{"formula": "WSnS4", "sg": "Pmmn", "xc": "rVV10", "remark": "without LO-TO splitting", "highest Γ-point phonon frequency [cm^-1]": 377}
{"formula": "ordered Cd₀.₆Zn₀.₄S", "sg": "No. 160", "case": "phosphorus replacing sulfur (site 5 of 5), 20% P substitution", "xc": "DFT-PBEsol", "lattice constant a [Å]": 3.943, "c lattice constant [Å]": 49.88, "doped-site bond distance d_avg, averaged over the 4 nearest neighbours [Å]": 2.420, "ΔV/V (per-atom volumes) [%]": -0.175}
{"formula": "BaAgSb", "sg": "No. 187", "case": "tin replacing antimony (site 2 of 2), 1/12 substitution", "xc": "DFT-r2SCAN", "lattice constant a [Å]": 4.833, "c lattice constant [Å]": 14.23, "doped-site bond distance d_avg, averaged over the 3 nearest neighbours [Å]": 2.752, "ΔV/V (per-atom volumes) [%]": 0.290}
{"formula": "Ba₂Au₄In₃Sb", "sg": "No. 115", "case": "neutral vacancy on the barium sublattice, 30-atom cell, chemical potentials of the pure elements", "xc": "PET-OMAD-S (machine-learned potential)", "defect formation enthalpy ΔH_f [eV]": 3.15}
{"formula": "TaW₇", "sg": "No. 115", "xc": "DFT-HSE06", "electronic DOS in a window of about ±0.4 eV centered on the Fermi energy [states/eV per atom]": 0.405}
{"formula": "strontium iodide", "sg": "No. 166", "case": "selenium replacing iodine (site 2 of 2), 1/16 substitution", "xc": "r2SCAN+D3(BJ)", "M_tot per cell [μB]": 1}
{"formula": "Hf₃Co₂Zn₃", "sg": "No. 189", "xc": "DFT-PBEsol", "min. optical phonon freq. at Γ (imag. as negative) [cm^-1]": 84.05}
{"formula": "TiMnRhSn", "sg": "No. 216", "case": "neutral rhodium-on-manganese antisite, supercell size: 32 atoms", "xc": "CAM-B3LYP", "remark": "doubtful", "M_tot per cell [μB]": 2, "maximum local spin moment [μB]": 0.909}
{"formula": "silver(II) sulfate", "sg": "No. 2", "case": "chlorine replacing sulfur, 1/6 substitution", "xc": "PET-OMAD-S (machine-learned potential)", "substitution energy [eV]": 5.98}
{"formula": "HfPtGa", "sg": "No. 190", "xc": "DFT (LDA)", "electronic DOS in a window of about ±0.4 eV centered on the Fermi energy [states/eV per atom]": 0.359}
{"formula": "wolframite-type nickel molybdate", "case": "titanium replacing molybdenum, 1/8 substitution", "xc": "DFT-PBEsol", "remark": "not the ground state", "M_tot per cell [μB]": 14, "maximum local spin moment [μB]": 1.351}
{"formula": "tin sesquisulfide", "case": "chlorine replacing sulfur (2-fold site) in a sheet, 1/18 substitution", "xc": "DFT-HSE06", "remark": "doubtful: it includes the strain energy of another functional's geometry", "substitution energy [eV]": -0.25}
{"formula": "ordered Cu₂Zn₀.₅Cd₀.₅O₄", "sg": "No. 216", "xc": "PBEsol+DMFT", "largest screened d-shell local moment in the paramagnetic phase [μB]": 1.634, "largest instantaneous d-shell magnetic moment [μB]": 1.714}
{"formula": "Y5Ir4Ni", "sg": "P4/mmm", "case": "(110) surface, 4.7 Å film", "xc": "DFT-r2SCAN", "theoretical electronic band gap [eV]": 0.00}
{"formula": "(100)-oriented americium oxychloride surface", "sg": "No. 129", "case": "slab thickness = 7.9 Å", "xc": "DFT-HSE06", "remark": "doubtful: it includes the strain energy of another functional's geometry", "surface energy γ [J/m²]": 0.63}
{"formula": "(001)-oriented LiInSi₂O₆ surface", "sg": "No. 15", "case": "slab thickness = 10.1 Å", "xc": "vdW-DF-C09", "electron affinity χ [eV]": 4.55}